Calculated properties

## CdMg₂Te₃ (010) [Cc, #9], 6.8 Å thick film
r2SCAN results
surface formation energy: 0.35 J/m2

## AgHgSI [P212121], (010) surface, 3.8 Å film
LDA results
remark: doubtful: it includes the strain energy of another functional's geometry
surface formation energy: 0.18 J/m2

## aluminum (112̄0) [R3̄m, #166], 11.4 Å thick film
PET-OMat-S (machine-learned potential) results
surface formation energy: 0.88 J/m2
lab value: Al (fcc, Fm-3m): mean surface energy 1.169 J/m² (polycrystal, ultrasonic measurement)

## Al₄CoCuRu₂ (110) [P4mm, #99], 6.3 Å thick film
PBEsol results
surface formation energy: 2.13 J/m2

## barium indate (001) [C2/m, #12], 5.9 Å thick film
HISS results
remark: doubtful: it includes the strain energy of another functional's geometry
surface formation energy: 1.25 J/m2

## Bi₂CuY (100) [P4/nmm, #129], 9.0 Å thick film
BLYP results
remark: doubtful: it includes the strain energy of another functional's geometry
surface formation energy: 0.38 J/m2

## CoInNi₂Sb (112̄0) [P6̄m2, #187], 4.1 Å thick film
PBEsol results
surface formation energy: 1.27 J/m2

## Al2NP [Cm], (010) surface, 5.2 Å film
HISS results
remark: doubtful: it includes the strain energy of another functional's geometry
surface formation energy: 1.24 J/m2